Simulation summary

Within DFT-r2SCAN, titanium diffusion via vacancies in orthorhombic Mo2C (space group Pbcn, No. 60) (on Mo's site, paired with a vacancy of Mo, axes a < c < b) is found to have a Bader charge of Ti (at the transition state) of 1.46 e, a magnetic moment of Ti (at the transition state) of 0 μB, a relaxation volume (at the transition state) of -1.1 Å³, a shortest Ti-C distance (at the transition state) of 1.98 Å and a shortest Ti-Mo distance (at the transition state) of 2.44 Å.